Crystal	Space group	System	Functional	Remark	Result
TaNb2Te6	C2/m	-	r2SCAN+D4	-	density 7.76 g/cm3; E_hull (compound itself excluded from the hull) 10 meV per atom; total DOS at the Fermi energy 0.36 per eV per atom
tetragonal AgNaO	I4/mmm	neutral O vacancy (V_O), O-rich	HSE06	-	formation energy 2.70 eV
orthorhombic MnO32Sr16V7	Pmmm	-	r2SCAN+U	-	atomic volume 13.3 A^3/atom
cubic CoGa2O4 (310) surface	Fd-3m	-	r2SCAN+U+rVV10	may be polar	E_surf 1.84 J/m^2
triclinic Be8RhS16Zn7	P1	-	HSE06	-	computed energy gap 1.74 eV
orthorhombic PtScSi2 (011) surface	Pnma	-	r2SCAN	-	work function φ 3.24 eV
zinc-blende GaP	F-43m	-	derived from a search for surface states (r2SCAN)	-	surface-to-bulk band gap ratio (semilocal DFT) 71 %
Ca16AlGe15O48	P-1	-	r2SCANh	-	atomic volume 10.2 A^3/atom
tetragonal Be2CuRu (110) surface	P4/mmm	-	r2SCAN	-	work function φ 4.76 eV
orthorhombic Ge6Hf5Sc5	Amm2	-	r2SCAN+rVV10	-	bulk modulus 118 GPa
Ge-II	-	spin polarisation off	r2SCAN	-	ΔHf 0.36 eV per atom
tetragonal MgNNa	P4/nmm	-	HSE06	-	computed direct gap Eg^dir 1.90 eV